Formula & Symmetry & System & Functional & Remark & γ$_{surf}$ [J/m2] \\
\hline
Sr2RuCuO6 & I4/m & (100) surface, 10.5 Å film & DFT-PBEsol & - & 0.88 \\
K2MgGeS4 & I-42m & (100) surface, 7.6 Å film & DFT-HSE06 & - & 0.21 \\
Na3LuCl6 & R-3 & (10-10) surface, 8.1 Å film & PET-OMAD-S (machine-learned potential) & - & 0.20 \\
(010) Ni$_2$Ti$_2$GeSi surface & Pmc2$_1$, no. 26 & d$_{slab}$ = 21.1 Å & r²SCAN-L & doubtful: it includes the strain energy of another functional's geometry & 2.26 \\